Simulation summary

Formula	Space group	System	Method	Calculated electronic gap between occupied and empty levels [eV]
tetragonal LaAuO	P4/nmm	nickel atom occupying a gold lattice site (NiAu), 1/16 substitution	r²SCAN	0.000
tetragonal Ag6GeSO8	I4_1/amd	-	PBEsol0	1.494
Fr3Bi	Fm-3m	Ge substituting for Bi, 1 in 8	PBEsol	0.000
monoclinic Cu2CdSnSe3Te	Cm	-	CAM-B3LYP	3.016